GaAl2P2Sb (Cm), (010) surface, 8.0 Å film / r²SCAN+SOC / surface energy: 0.76 J/m²
Tl3In2I5 (C2/m), (100) surface, 14.0 Å film / MS-B86bl (remark: doubtful: it includes the strain energy of another functional's geometry) / surface energy: 0.08 J/m²
Ga2GeO5 (Cmcm), (001) surface, 14.4 Å film / HSE / surface energy: 1.16 J/m²
ScAl₂(112̄0) surface (P6/mmm), 11.1 Å film / WC (remark: doubtful: it includes the strain energy of another functional's geometry) / surface energy: 1.38 J/m²